Calculated properties

The (010) face of TiFeSi in Pnma, #62 (film thickness 3.9 Å) was studied in r²SCAN, where its electron work function equals 4.40 eV.
Within optPBE-vdW, the (110) face of ScHfRhZn in P4mm, #99 (film thickness 4.6 Å) is found to have an electron work function of 3.95 eV.
The (100) face of Ag2CuSnSe4 in I-4, #82 (film thickness 8.8 Å) was studied in GAM, where its electron work function equals 4.97 eV.
Within LDA, the (001) face of MnAsSe in P21/c, #14 (film thickness 5.3 Å) is found to have an electron work function of 4.90 eV.
Within HSE, the (11-20) face of Ti4RuAlN2 in P-6m2, #187 (film thickness 7.3 Å) is found to have an electron work function of 3.40 eV.
The (100) face of tetragonal MnRh2Sb (film thickness 4.1 Å) was studied in GGA-PBEsol, where its electron work function equals 4.41 eV.
The (100) face of BaSrCa2Sb2O in I4mm, #107 (film thickness 7.2 Å) was studied in r²SCAN, where its electron work function equals 3.17 eV.
Within HSE, the (001) face of Ga2Al in P4/mmm, #123 (film thickness 18.4 Å) (remark: doubtful) is found to have an electron work function of 4.24 eV.
A thin (0001)-oriented layer of CrAl3 (approximately 9 Å thick, with In on the outermost Al sites) was studied in HSE (remark: doubtful), where its electron work function equals 3.93 eV.
The (110) face of Mn2Ni4Zn3 in C2/m, #12 (film thickness 9.9 Å) was studied in HSE (remark: doubtful), where its electron work function equals 4.05 eV.
Within r²SCAN, the (001) face of RuRh5Al6 in Immm, #71 (film thickness 6.3 Å) is found to have an electron work function of 4.73 eV.
Within LDA, the (100) face of Au3Ag7 in C2/m, #12 (film thickness 14.4 Å) is found to have an electron work function of 4.60 eV.
Within HSE, the (10-10) face of TiPo in P63/mmc, #194 (film thickness 12.9 Å) is found to have an electron work function of 3.96 eV.
Within HSE, the (10-11) surface of Ca4Pd2Au in R-3m (12.7 Å film) is found to have an electron work function of 2.72 eV.
The (001) surface of Pd8InGa2 in Immm (18.2 Å film) was studied in rev-vdW-DF2, where its electron work function equals 5.02 eV.
The (001) face of V2NiSi2 in C2/m, #12 (film thickness 22.8 Å) was studied in HSE03, where its electron work function equals 4.21 eV.
The (0001) face of Ca3Mg4 in P63/m, #176 (film thickness 8.2 Å) was studied in r2SCAN+D3(BJ), where its electron work function equals 3.29 eV.
A (100) film of Ta3V2C5 (about 9 Å thick ({211} on the underlying cubic axes), with W for the outermost Ta) was studied in OFR2, where its electron work function equals 4.45 eV.
The (101) face of Sc3Ru2Au in P4/mmm, #123 (film thickness 12.3 Å) was studied in HSE, where its electron work function equals 3.27 eV.
The (11-20) surface of Ta2AlC in R3m (9.2 Å film) was studied in MS-B86bl, where its electron work function equals 3.50 eV.
Within HSE, the (110) face of Mg2CuAl in P4mm, #99 (film thickness 4.2 Å) (remark: doubtful) is found to have an electron work function of 3.84 eV.
Within r²SCAN, a (100) film of Sr2CoPtO6 (about 8 Å thick) (remark: doubtful) is found to have an electron work function of 5.47 eV.
Within r2SCAN+D3(BJ)-ATM, the (010) face of Rh5Cu in C2/m, #12 (film thickness 3.8 Å) is found to have an electron work function of 5.07 eV.
Within r2SCAN+D3(BJ), a two-dimensional (2D) nanosheet of LaGeI in P-3m1, #164 (1 ML) (remark: doubtful) is found to have an electron work function of 4.16 eV.